First-principles data

zinc-blende AlP (F-43m), Sb on Al's site by DD-RSH-CAM => zero-phonon line energy E_ZPL for capture of a hole by the defect with charge +1 1.41 eV, Franck-Condon shift d_FC for capture of a hole by a center of charge +1 0.35 eV, mean phonon energy of the q → q + 1 hole-capture transition with q = +1 41 meV, lower bound on the Huang–Rhys factor S for hole capture in charge state +1 8.4, classical barrier ΔE_b for non-radiative hole capture in the +1 charge state 0.81 eV, peak emission energy E_em for hole capture at charge +1 (if radiative) 1.06 eV
(2×2)-O/Ru(0001) (0.25 ML, hcp hollow), N atom (bonded to 2 H and C, and to Ru of the surface; donating an H bond to O) of intact adsorbed aniline, coverage 0.99 × 10¹⁴ cm⁻² by r2SCAN ΔSCF on r2SCAN+rVV10 geometries (remark: its lab check passed, but had no case like this) => nitrogen 1s electron binding energy below the Fermi level after calibration against a single experimental peak 399.94 eV
aq. reaction producing HCl + SiH3(OH) from H2O + SiH3Cl, purely implicit solvation in pure water, undissociated molecules at 1 M by PBE0-D3(BJ)/SMD//B3LYP-D4 (remark: checked against only a few measurements) => reaction Gibbs energy Δ_rG at 25 °C 11.2 kJ/mol
the reaction SiI2N(CH3)2* → N(CH3)2* + SiI2* on Si-terminated TaSi2(10-12) by rev-vdW-DF2 (remark: this method missed its lab check) => E_TS − E_IS, with the adsorbed reactant as initial state 0.58 eV
amorphous Si28B24N54C8H10 cell representing SiBCN with 8 at.% H, reaction Si-N + H2 → Si-H + H-N of one molecule with one Si-N bond, site: one bond selected for low TS energy, length: 1.97 Å, attacked Si neighbours: 4 N, leaving N neighbours: 1 B + 3 Si, angles to the bond at N: 82°, 106°, 126° by rev-vdW-DF2 on r2SCAN+rVV10 geometries (remark: the same calculation in r2SCAN+rVV10 missed its lab check on reaction energies; the glass is a bond-switching model; this glass's gap and easiest reactions may be those of defects) => energy of reaction from the separated gas molecule and glass, negative when energetically favored 0.21 eV
unsupported 8-cation-layer (011) slab cleaved from ferroelectric o-Hf0.5Zr0.5O2 (Pca21), polar c axis, alternating Hf and Zr planes, 1×2 supercell, 1 F⁻ adsorbed on the positive surface and 1 O replaced by F on the negative surface per 75 Å² cell by r2SCAN+rVV10 (remark: not checked against measurements) => percentage change from bulk in the separation of cation layers 1 and 2 (labelled from the positively polarised face) -26.8 %, percentage change from bulk in the separation of cation layers 2 and 3 (labelled from the positively polarised face) 18.7 %, percentage change from bulk in the separation of cation layers 3 and 4 (labelled from the positively polarised face) -8.4 %, percentage change from bulk in the separation of cation layers 4 and 5 (labelled from the positively polarised face) 6.2 %, percentage change from bulk in the separation of cation layers 5 and 6 (labelled from the positively polarised face) -2.4 %, percentage change from bulk in the separation of cation layers 6 and 7 (labelled from the positively polarised face) 8.8 %
gas-phase electron-impact dissociative ionization TaO2F + e⁻ → F⁺ + TaO2 + 2e⁻ by PBE0-D3(BJ)//ωB97X-D3(BJ) (remark: not checked against measurements) => thermochemical reaction threshold ΔE(0 K) 23.25 eV
SiHMe3 adsorbed on amorphous HfO2 with 6.7 OH per nm², molecular adsorption, coverage 0.84 nm⁻² by ωB97M-V//r2SCAN+rVV10 (remark: not checked against measurements; one small patch, and a learned potential made the glass) => adsorption energy (negative if bound) -0.80 eV
interstitial H2 molecule in amorphous In-Ga-Zn oxide (In:Ga:Zn = 3:1:1), vs. gas-phase H2, Fermi level set to the CB edge by DD-PBE0 (remark: a learned potential made the glass; not checked against measurements) => standard deviation in the energy of formation of non-dissociated H2 across sites adjoining voids (net charge 0) 0.09 eV
activated complex in the gas-phase reaction between HfI4 and HOSiH2OSiH2OH yielding Hf(OSiH2OSiH2OH)I3 and HI, singlet path, step 2 of 2; path: proton relay through the neighboring OH; second reactant: a molecular model of a pair of neighbouring silanols; surface modeled: silica by ωB97X-D3(BJ) => d(Hf–I) for the bond broken by the reaction 3.00 Å, MBO of the Hf–I bond that breaks in the reaction 0.49, H-O distance (shorter bond that the reaction breaks) 1.37 Å, H-O Mayer bond order (shorter bond that the reaction breaks) 0.26, H-O distance (longer bond that the reaction breaks) 3.88 Å, H-O Mayer bond order (longer bond that the reaction breaks) 0.00
alpha-quartz SiO2, C(Si)–Ge(Si) complex, charge -1, spin 1/2, about C1 symmetry, nucleus: O with 1 Si at 1.58 Å and 1 Ge at 1.80 Å, 1.8 Å from the atom with the most spin by HSE06 (remark: this charge is never the stable one) => isotropic part of the ¹⁷O hyperfine tensor -65.9 MHz, ¹⁷O anisotropic HFCC A_aniso (A∥ = A_iso + 2A_aniso) -4.05 MHz, electric quadrupole interaction constant eQV_zz/h of O-17 -6.40 MHz, η 0.23, Voronoi spin population of the atom 0.028 electrons, net s-electron spin within the atom's projector augmented-wave sphere 0.007 electrons
the gas-phase ion-pair formation e⁻ + InH2(NiPr2) → InH2⁻ + NiPr2⁺ (rearranged) + e⁻ by B2GP-PLYP-D3(BJ)//ωB97X-D3(BJ) (remark: not checked against measurements) => thermochemical reaction threshold ΔE(0 K) 6.50 eV
single Mo adatom on the Ta(100) surface by RPBE (remark: the same calculation in r2SCAN+rVV10 missed its lab check on barriers) => lowest hopping diffusion barrier 1.381 eV
amorphous phase of InGaZnO4 (3 K/ps quench), O atom (bonded to 2 In, 1 Ga and 1 Zn; 3.16 Å from the defect) at an O vacancy holding two H (charge +2; as one H on metal and a hydroxyl; the missing O was bonded to 2 In and 1 Ga; nearest metals Ga at 1.9 Å, In at 2.0 Å, In at 2.3 Å, Ga at 3.3 Å and Zn at 3.6 Å) by r2SCAN (remark: such values missed their lab check; a learned potential made the glass) => ¹⁷O NMR quadrupolar coupling parameter C_Q 2.75 MHz, quadrupole asymmetry parameter η 0.24
Mo(CO)4/Mo5Si3(110) (Si-terminated) by optB88-vdW//rev-vdW-DF2 (remark: the same calculation in rev-vdW-DF2 missed its lab check) => ΔE_form (ref. Mo(s), CH4(g), H2O(g), H2(g)) 5.38 eV
free-standing ZrO2 slab (parent phase: monoclinic P21/c, orientation: (011), cation layers: 8), NH3 coverage of 1 per 38 Å² on each side by r2SCAN+rVV10 (remark: not checked against measurements; sensitive to the arrangement of H) => magnitude of the vacuum-level offset between the two faces 0.01 eV, IE shift vs. bare film (from bulk E_v, avg. of both faces) -0.18 eV